diamond cubic Si (Fd-3m), interstitial Mo, charge +1, spin 1/2, about C3v symmetry, nucleus: Si with 4 Si at 2.34 to 2.35 Å, 4.83 Å from the atom with the most spin
functional: r2SCAN on HSE06 geometries
remark: sensitive to the k-mesh
net unpaired spin inside the atomic Voronoi polyhedron: 0.046 electrons

4H-silicon carbide (P6$_{3}$mc, no. 186), Cu on the Si site (Cu$_\text{Si}$), 4H polytype, charge +1, spin 1, on the hexagonal site of Si, about C1 symmetry, nucleus: Cu with 4 C at 2.00 to 2.02 Å, part of the defect, 2.01 Å from the atom with the most spin
functional: r2SCAN on HSE06 geometries
net unpaired spin inside the atomic Voronoi polyhedron: 0.450 electrons